DFT results

PBEsol gives the neutral palladium vacancy (next to 10 Ag and 2 Pd) in orthorhombic intermetallic Pd3Ag5 (space group Cmmm) (32-atom supercell, Ag-rich conditions) a defect formation energy of 1.0 eV. PBEsol+DMFT predicts that a substitutional antimony impurity at the tin site in rhombohedral CoB2SnO6 (space group R-3) (site fraction 1/4) has a largest lasting moment of a d shell in the paramagnet of 2.877 μB and a largest instantaneous moment of a d shell of 2.899 μB. r2SCAN+D3(BJ) gives a neutral Se vacancy (site 1 of 6) in Hf4SSe6Te (space group P3m1) (36-atom cell) a mean outward shift of the defect site's first shell of neighbours of 0.369 Å and a largest shift of a host atom of 0.390 Å. r2SCAN gives a slab cut parallel to the (001) plane of lead ruthenium bismuth oxide (Pb2RuBiO6) (with a thickness of about 8 Å, orientation given in the ordered crystal's own axes) (remark: not the ground state) a largest spin moment on one atom of 1.896 μB. OFR2 predicts that In substituting for Zn in CdZnTe2 (space group R3m) (1 in 7) (remark: doubtful) has a net spin moment of the cell of 0.250 μB and a largest spin moment on one atom of 0.059 μB. PBEsol predicts that the (11-20) facet of trigonal CsCaSbCl6 (space group P312) (3.5 Å thick film) has a surface energy of 0.2 J/m². WC gives the (0001) surface of Ir2In3 (space group P-3m1) (22.0 Å film) a density of states within about 0.2 eV of the Fermi level of 0.561 states/eV per atom. HSE06 gives a substitutional hafnium impurity at the titanium site in monoclinic titanium nickel telluride (TiNi2Te3) (space group P21/m) (site fraction 1/4) a density of states within about 0.4 eV of the Fermi level of 0.519 states/eV per atom. PBEsol gives the (010) facet of monoclinic lead cadmium tin telluride (PbCdSn2Te4) (space group C2/m) (8.8 Å thick film) a surface energy of 0.3 J/m². RPA@PBEsol gives hexagonal intermetallic NiRu7 (space group P-6m2) (remark: doubtful: it includes the strain energy of another functional's geometry) an energy of formation of 0.1 eV per atom. PET-OMat-S (machine-learned potential) predicts that Fe3Pd2 (space group P4/mmm) has an energy of formation of 0.0 eV per atom. HSE06 gives a substitutional selenium impurity at the iodine site in monoclinic BaTeI (space group C2/m) (site fraction 1/10) a largest spin moment on one atom of 0.090 μB. HSE06 predicts that monoclinic ScBi2S4Cl (space group C2/m) has a theoretical band gap of 2.6 eV. PET-OMat-S (machine-learned potential) predicts that monoclinic ordered Zr1.5Ti0.5CdAu (space group P21/m) has a transverse speed of sound in a polycrystal of 1.996 km/s and an elastic Debye temperature of 243.6 K. PBEsol+U gives a substitutional vanadium impurity at the chromium site in rhombohedral potassium barium chromium oxide (K2BaCr2O8) (space group R-3m) (site fraction 1/4) a net spin moment of the cell of 1.002 μB and a largest spin moment on one atom of 0.250 μB. PBEsol+DMFT predicts that cubic intermetallic LiErNiSn (space group F-43m) has a largest lasting moment of a d shell in the paramagnet of 0.010 μB and a largest instantaneous moment of a d shell of 0.986 μB. PBEsol predicts that the (001) facet of monoclinic scandium nickel phosphide (ScNi8P2) (space group C2/m) (20.2 Å thick film) has a work function of 4.7 eV. vdW-DF3-opt1 predicts that the (10-10) facet of hexagonal intermetallic Au3Cu2Zn3 (space group P-62m) (18.1 Å thick film) (remark: doubtful: it includes the strain energy of another functional's geometry) has a surface energy of 1.3 J/m². vdW-DF predicts that the neutral germanium vacancy in orthorhombic strontium zinc germanide (Sr4Zn3Ge) (space group Pmm2) (32-atom supercell) has a density of states within about 0.4 eV of the Fermi level of 0.767 states/eV per atom. PET-OMat-S (machine-learned potential) predicts that the (100) facet of tetragonal rubidium copper gold chloride (Rb2CuAuCl6) (space group I4/mmm) (3.5 Å thick film) has a surface energy of 0.1 J/m². r2SCAN predicts that neutral antisite zinc on the cobalt sublattice (site 1 of 2) in rhombohedral intermetallic YCo2Zn (space group R3m) (32-atom supercell) has a density of states within about 0.4 eV of the Fermi level of 0.514 states/eV per atom, a spin polarisation near the Fermi level of -0.12 %, a net spin moment of the cell of 20.66 μB and a largest spin moment on one atom of 1.764 μB. r2SCAN gives orthorhombic Rb4I3BrF4 (space group Amm2) an energy of formation of -2.0 eV per atom. HSE06 gives Ru2Co2NiSi10 (space group C2/m) a theoretical band gap of 0.0 eV. r2SCAN gives the (100) facet of orthorhombic ZnTa2O6 (zinc tantalate) (space group Imm2) (8.4 Å thick film) a surface energy of 1.2 J/m².